First-principles data

crystal & system & method & remark & result \\
\hline
bare W(110) surface & reaction [CH3O3S]* + HfCl4 → Cl* + [CH3O3S]HfCl3* at a full inhibitor layer of methanesulfonic acid (bound by MeSO3H → CH3SO3* + ½ H2; 6.1 per nm²), 1.48 nm² cell, gas at 10 Pa & transition-state theory on optB88-vdW//r²SCAN+rVV10 & not checked against measurements; with estimated vibrations & log10 of the surface reaction rate constant relative to the adsorbed state, k in s⁻¹, T = 250 °C -13.3 \\
amorphous Al$_{2}$O$_{3}$ film surface with an areal OH density of 7.2/nm² & reaction Hf(MeCp)2Me2 → Hf(MeCp)2Me* + Me* (Hf(MeCp)2Me2 = dimethylbis(methylcyclopentadienyl)hafnium), 2.22 nm² cell, gas at 10 Pa & transition-state theory on HSE06-D3(BJ)//r²SCAN+rVV10 & r2SCAN+rVV10 missed its lab check on sticking probabilities; a lower path may exist; includes a surface proton's move; one patch of a glass that a learned potential made; the slab has a lower form; with estimated vibrations & log10 of the surface reaction rate constant relative to the adsorbed state, k in s⁻¹, T = 250 °C 0.6 \\
amorphous TiO$_{2}$ film surface with an areal OH density of 4.1/nm² & reaction C6H11* + H2 → C6H12 + H* at a full inhibitor layer of 3-hexyne (bound by hexyne + H* → C6H11*; 2.7 per nm²), 1.46 nm² cell, gas at 10 Pa & transition-state theory on rev-vdW-DF2//r²SCAN+rVV10 & r2SCAN+rVV10 missed its lab check on layers' densities and losses; one patch of a glass that a learned potential made; with estimated vibrations & log10 of the surface reaction rate constant relative to the adsorbed state, k in s⁻¹, T = 250 °C -19.1 \\
amorphous Si$_{3}$N$_{4}$ with 4.3×10¹⁴ cm⁻² NH$_{2}$ and 4.3×10¹⁴ cm⁻² NH & reaction N-[C3H7Cl2Si]* + HfCl4 → N-HfCl3* + [C3H7Cl2Si]Cl at a full inhibitor layer of trichloro(propyl)silane (bound by Si(nPr)Cl3 + H* → SiC3H7Cl2* + HCl; 2.6 per nm²), 1.16 nm² cell, gas at 10 Pa & transition-state theory on rev-vdW-DF2//r²SCAN+rVV10 & not checked against measurements; a higher saddle may lie on the way; its edge-sharing tetrahedra may be unusually reactive; one patch of a glass that a learned potential made; the slab has a lower form; with estimated vibrations & log10 of the surface reaction rate constant relative to the adsorbed state, k in s⁻¹, T = 250 °C -16.3 \\
amorphous HfO$_{2}$ film surface with an areal OH density of 6.7/nm² & reaction O-[C3H9Si]* + MoO2Cl2 → O-MoOCl2(O[C3H9Si])* at a full inhibitor layer of (dimethylamino)trimethylsilane (bound by SiMe3(NMe2) + H* → SiC3H9* + C2H7N; 2.5 per nm²), less one molecule per cell,, 1.19 nm² cell, gas at 10 Pa & transition-state theory on rev-vdW-DF2//r²SCAN+rVV10 & not checked against measurements; one patch of a glass that a learned potential made; with estimated vibrations & log10 of the surface reaction rate constant relative to the adsorbed state, k in s⁻¹, T = 400 °C -1.8 \\
bare Cu(111) surface & reaction Ru(dmbd)(CO)3 → Ru(dmbd)(CO)2* + CO* (Ru(dmbd)(CO)3 = tricarbonyl(2,3-dimethylbutadiene)ruthenium) at a full inhibitor layer of acetic acid (bound by AcOH → C2H3O2* + ½ H2; 6.7 per nm²), 1.48 nm² cell, gas at 10 Pa & transition-state theory on rev-vdW-DF2//r²SCAN+rVV10 & not checked against measurements; a higher saddle may lie on the way; a surface atom is drawn up, over an unknown barrier; from a constrained structure, not a true saddle; with estimated vibrations & log10 of the surface reaction rate constant relative to the adsorbed state, k in s⁻¹, T = 250 °C -11.0 \\
amorphous SiO$_{2}$ film surface with an areal OH density of 4.1/nm² & reaction O-[C3H9Si]* + AlMe2(OiPr) → O-AlMe(OiPr)* + [C3H9Si]Me (AlMe2(OiPr) = isopropoxodimethylaluminium) at a full inhibitor layer of (dimethylamino)trimethylsilane (bound by SiMe3(NMe2) + H* → SiC3H9* + C2H7N; 2.8 per nm²), less one molecule per cell,, 1.45 nm² cell, gas at 10 Pa & transition-state theory on ωB97M-V//r²SCAN+rVV10 & not checked against measurements; one patch of a glass that a learned potential made; the slab has a lower form; with estimated vibrations & log10 of the surface reaction rate constant relative to the adsorbed state, k in s⁻¹, T = 250 °C -2.8 \\
bare Ru(0001) & reaction [C2H3O2]* + AlMe3 → Me* + [C2H3O2]AlMe2* (AlMe3 = trimethylaluminium) at a full inhibitor layer of acetic acid (bound by AcOH → C2H3O2* + ½ H2; 7.6 per nm²), less one molecule per cell,, 1.57 nm² cell, gas at 10 Pa & transition-state theory on rev-vdW-DF2//r²SCAN+rVV10 & not checked against measurements; a higher saddle may lie on the way; an unconfirmed saddle; with estimated vibrations & log10 of the surface reaction rate constant relative to the adsorbed state, k in s⁻¹, T = 250 °C 4.9 \\